Calculated properties

HSE06@PBE run on KLaO6Sn2 (P4/mmm) finished: calculated VBM–CBM gap = 3.15 eV
HSE06+D3(BJ) run on C6Cl2P2S4 (P21/c) finished: calculated VBM–CBM gap = 0.47 eV
HSE12s run on Mo2S2SeTe, nanosheet, biaxially strained in plane by +0.8% finished: calculated VBM–CBM gap = 1.68 eV
CAM-B3LYP run on AgF4Li3Sr4Te4 (I-42m), -2% [110] uniaxial strain finished: calculated VBM–CBM gap = 6.07 eV
evGW0@r2SCAN run on B2K4LiNaP4 (Cm) finished: calculated VBM–CBM gap = 3.31 eV
HISS+SOC run on AsIn (P-6m2) finished: calculated VBM–CBM gap = 0.00 eV; vs lab value: AsIn (phase not stated): band gap = 0.36 eV (typical value)
r2SCANh run on Cu2HgS4Si (I-42m) finished: calculated VBM–CBM gap = 1.40 eV
GW (G0W0 from r2SCAN) run on MgSSe4Zn4 (R3m), ε_biax = -0.75% in the (10-10) plane finished: calculated VBM–CBM gap = 2.87 eV